DFT results

gas-phase dissociation MgEt(OH) → Mg(OH) + C2H5 / B2GP-PLYP-D3(BJ)//ωB97X-D3(BJ) (remark: not checked against measurements) / bond strength (BDE, 0 K) 2.34 eV
an O vacancy with added NH near the interface of amorphous Al2O3 on amorphous InGaZn4O7, 0.1 Å into the amorphous Al2O3 from interface 1 / DFT (r2SCAN) (remark: one site in one model; shallow levels aren't counted; the passivant doesn't stay bonded at the defect; includes a wider rearrangement of the stack) / stable defect charge at EF − EV = 0, with EV that of a-InGaZn4O7 2 e / thermodynamically stable charge state for EF at the a-InGaZn4O7 CBM 0.00 e
amorphous HfO2 surface with an OH density of 6.7 nm⁻², reaction Hf(NO3)4 → Hf(NO3)3* + NO3*, 1.19 nm² cell, gas at 10 Pa / transition-state theory on HSE06-D3(BJ)//r2SCAN+rVV10 (remark: r2SCAN+rVV10 missed its lab check on sticking probabilities; a higher saddle may lie on the way; a lower, reacted state exists; one patch of a glass that a learned potential made; the product can fall back, so it assumes a further step that takes 1 s) / log₁₀ of the net reaction rate per surface site (s⁻¹) at 150 °C, side reactions ignored 3.8 / log₁₀ of the net reaction rate per surface site (s⁻¹) at 250 °C, side reactions ignored 3.4 / log₁₀ of the net reaction rate per surface site (s⁻¹) at 350 °C, side reactions ignored 3.0 / log₁₀ of the net reaction rate per surface site (s⁻¹) at 450 °C, side reactions ignored 2.4
an adatom of O on free-standing monolayer 2H-MoTe2 / rev-vdW-DF2 (remark: the same atoms are lower as another defect; not checked against measurements) / E_form (neutral, from O2 gas) 0.02 eV
HZO (HfZrO4) (space group Pc, #7), Mn_Hf, net spin 2 μB at charge +1 and 3 μB at charge 0 / HISS (remark: the spin is unsure; may be a broken-symmetry spin state; such values missed their lab check) / vertical optical emission energy, conduction band to defect, charge +1 before capture 3.78 eV / vertical excitation energy from the defect level to the CBM, initial charge state 0 6.36 eV
SiCl2I2 adsorbed on the TiSi2 (131) facet terminated by silicon and titanium (C54 structure, a axis shortest, c axis longest) / detailed balance with unit sticking on optB88-vdW//rev-vdW-DF2 (remark: the same calculation in rev-vdW-DF2 missed its lab check on binding energies; an adsorbate has partly split; some starts fell apart, so it may be short-lived) / common logarithm of the desorption rate coefficient k_des in s⁻¹ at 200 °C -10.6 / common logarithm of the desorption rate coefficient k_des in s⁻¹ at 300 °C -5.9 / common logarithm of the desorption rate coefficient k_des in s⁻¹ at 400 °C -2.6
a single Cu adatom on Cu(111) with Pb in a quarter of its top layer / transition-state theory on r2SCAN+rVV10 (remark: not checked against measurements; the added element's arrangement is assumed; the prefactor is assumed, and may be tenfold off) / single-path rate of place exchange between adatom and surface atom at 25 °C 0.00022 s⁻¹ / single-path rate of place exchange between adatom and surface atom at 100 °C 0.37 s⁻¹ / single-path rate of place exchange between adatom and surface atom at 250 °C 1800 s⁻¹ / single-path rate of place exchange between adatom and surface atom at 400 °C 190000 s⁻¹
amorphous InGaZnO4 of low density (5.24 g/cm³), O atom (bonded to 2 In and 1 Ga at 1.82 to 2.44 Å), defect-free, quenched sample 4 / r2SCAN with semicore states (remark: such values missed their lab check; a learned potential made the glass) / ¹⁷O quadrupole coupling constant (C_Q) 5.98 MHz